First-principles data

Q: What does rev-vdW-DF2 give for the reaction CO* → C* + O* on Ni/Si-terminated NiSi(111) precovered with 8.6 CO per nm² (1.16 nm² cell) (remark: this method missed its lab check on clean surfaces' barriers; the barrier may be far too high, as the path may not begin at the reactant's lowest pose; the surface itself rearranges; the layer rearranges into a higher form than its reference, and a lower one may exist)?
A: The Ea,app (from the gas-phase reactant) is 0.96 eV and the coverage-induced shift of the transition-state energy from its clean-surface value, both relative to the gas phase is 1.02 eV.

Task: estimate the HSE06-D3(BJ)//r²SCAN+rVV10 result for the reaction SiH2(NEt2)2 → SiH2(NEt2)* + NEt2* (dissociative adsorption) on bare (0001) face of low quartz (SiO2) terminated by siloxane groups (1.44 nm² cell) (remark: one edge is a state of the slab's back).
Answer: calculated E_LUMO − E_HOMO of the thin slab before the step (surface states counted) 7.71 eV, E_HOMO − E_vac of the slab before the reaction step -9.72 eV and E_LUMO − E_vac of the slab before reaction -2.01 eV